orthorhombic Ti8InPbSn2 (Imm2) by PET-OMAD-S (machine-learned potential) => bulk modulus 107 GPa
tetragonal SrH4N2 (001) (I41/amd), slab thickness = 8.2 Å by PBEsol+D3(BJ) (remark: doubtful: it includes the strain energy of another functional's geometry) => surface energy 0.56 J/m2
cubic YLuF6 (Fm-3m) by PBEsol => mean electron effective mass 0.63 m_e
tetragonal Ti3Ir4In (P4/mmm), Cd_{In} center, 1 out of 4 by PBEsol => density of states within about 0.4 eV of the Fermi level 0.623 states/eV per atom